First-principles data

According to PBEsol on HSE06 geometries, tungsten at an interstitial site in zinc blende gallium(III) arsenide (F$\bar{4}$3m) (charge +1, spin 1/2, about C3v symmetry, nucleus: Ga with 4 As at 2.40 to 2.59 Å and 1 W at 2.58 Å, 2.58 Å from the atom with the most spin, mean of 3 alike) has a Voronoi spin population of the atom of 0.009 electrons. At the rev-vdW-DF2 level, the reaction Rh(hfac)(CO)2* → Rh(hfac)(CO)* + CO* on Rh(211) precovered with 1.1 hfac per nm² (1.78 nm² cell, hfac: hexafluoroacetylacetonate) (remark: this method missed its lab check on clean surfaces' barriers; it binds differently on the clean surface) shows a transition-state destabilisation relative to the clean surface, both energies referenced to the gas (positive = less stable) of 0.55 eV.